{"formula": "Cu₄ScZr₃", "sg": "I4/mmm, no. 139", "case": "I4/mmm order with 50% unlike pairs", "xc": "GAM", "calculated band gap [eV]": 0.0}
{"formula": "MgHgZn2Te4", "sg": "Ama2", "xc": "PBE0", "calculated band gap [eV]": 2.2}